| Crystal | Space group | Case | Theory | Result |
|---|---|---|---|---|
| cadmium zinc oxide CdZn$_3$O$_4$ | P3m1, no. 156 | - | HSE06 with spin-orbit coupling where it matters, at 300 K | HSE06 hole DOS mass 4.07 mₑ |
| CoPSe (cobalt phosphoselenide) | Pbca, no. 61 | - | HSE06 with spin-orbit coupling where it matters, at 300 K | HSE06 hole DOS mass 1.14 mₑ; conduction-band DOS effective mass from HSE06 1.34 mₑ |
| Ag$_3$PS$_4$ (silver orthothiophosphate) | Pmn2$_1$, no. 31 | - | HSE06 with spin-orbit coupling where it matters, at 300 K | HSE06 hole DOS mass 1.12 mₑ |
| Cu$_2$Ga$_2$S$_3$Se | C2, no. 5 | - | HSE06 with spin-orbit coupling where it matters, at 300 K | HSE06 hole DOS mass 0.77 mₑ |
| magnesium cadmium oxide MgCdO$_2$ | R$\bar{3}$m, no. 166 | - | HSE06 with spin-orbit coupling where it matters, at 300 K | HSE06 hole DOS mass 9.53 mₑ; conduction-band DOS effective mass from HSE06 0.26 mₑ |
| orthorhombic calcium hafnium oxide | Pnma, no. 62 | carriers: holes | HSE06 with spin-orbit coupling where it matters, at 300 K | HSE06 hole DOS mass 1.74 mₑ |
| CuAlTe2 | I-42d | - | HSE06 with spin-orbit coupling where it matters, at 300 K | HSE06 hole DOS mass 0.54 mₑ |
| C$_2$N$_2$ (oxalonitrile) | Pbca, no. 61 | - | HSE06 with spin-orbit coupling where it matters, at 300 K | HSE06 hole DOS mass 3.86 mₑ; conduction-band DOS effective mass from HSE06 2.18 mₑ |
| tin tungsten oxide Sn$_3$WO$_6$ | C2/c, no. 15 | carriers: holes | HSE06 with spin-orbit coupling where it matters, at 300 K | HSE06 hole DOS mass 3.19 mₑ |
| P$_2$Se$_5$ (diphosphorus pentaselenide) | P2$_1$/c, no. 14 | - | HSE06 with spin-orbit coupling where it matters, at 300 K | HSE06 hole DOS mass 4.01 mₑ; conduction-band DOS effective mass from HSE06 3.01 mₑ |
| silver cadmium indium sulfide AgCd$_2$InS$_4$ | Pmn2$_1$, no. 31 | carriers: holes | HSE06 with spin-orbit coupling where it matters, at 300 K | HSE06 hole DOS mass 1.44 mₑ |
| Ga4TeSe3 | P63mc | - | HSE06 with spin-orbit coupling where it matters, at 300 K | HSE06 hole DOS mass 0.62 mₑ |
| chalcopyrite BeSiAs2 | I-42d | carriers: holes | HSE06 with spin-orbit coupling where it matters, at 300 K | HSE06 hole DOS mass 0.60 mₑ |
| strontium calcium cadmium oxide SrCa$_2$CdO$_4$ | Cmmm, no. 65 | - | HSE06 with spin-orbit coupling where it matters, at 300 K | HSE06 hole DOS mass 3.70 mₑ |
| chalcopyrite cadmium tin diphosphide | - | - | HSE06 with spin-orbit coupling where it matters, at 300 K | HSE06 hole DOS mass 0.44 mₑ |
| calcite-type GaBO3 | R-3c | - | HSE06 with spin-orbit coupling where it matters, at 300 K | HSE06 hole DOS mass 6.77 mₑ |
| AgAl$_3$As$_2$Se$_2$ | P$\bar{4}$m2, no. 115 | - | HSE06 with spin-orbit coupling where it matters, at 300 K | HSE06 hole DOS mass 0.84 mₑ |
| Ga2Se5 | C2/m | - | HSE06 with spin-orbit coupling where it matters, at 300 K | HSE06 hole DOS mass 1.51 mₑ |
| Rb$_2$TiO$_3$ (rubidium metatitanate) | Cmce, no. 64 | - | HSE06 with spin-orbit coupling where it matters, at 300 K | HSE06 hole DOS mass 23.84 mₑ |
| thortveitite (scandium pyrosilicate) | - | - | HSE06 with spin-orbit coupling where it matters, at 300 K | HSE06 hole DOS mass 5.52 mₑ |
| calcium lanthanum oxide CaLa$_2$O$_4$ | Cmce, no. 64 | - | HSE06 with spin-orbit coupling where it matters, at 300 K | HSE06 hole DOS mass 1.71 mₑ |
| mercury tin sulfide HgSnS$_3$ | C222$_1$, no. 20 | - | HSE06 with spin-orbit coupling where it matters, at 300 K | HSE06 hole DOS mass 1.55 mₑ |
| S$_{10}$SbTa$_2$ | P2$_1$2$_1$2, no. 18 | - | HSE06 | HSE06 hole DOS mass 7.38 mₑ; p-type Fermi surface complexity factor calculated with the HSE06 hybrid functional 2.1; HSE06 hole effective mass along the lightest direction 2.11 mₑ; largest eigenvalue of the HSE06 hole effective mass tensor 39.68 mₑ; minimum same-k energy spacing between the topmost valence band and the next near the valence band maximum in HSE06 0.00 eV; assured hole complexity factor calculated with the HSE06 hybrid functional 2.0 |
| lithium beryllium phosphide LiBeP | P4/nmm, no. 129 | - | HSE06 with spin-orbit coupling where it matters, at 300 K | HSE06 hole DOS mass 1.61 mₑ |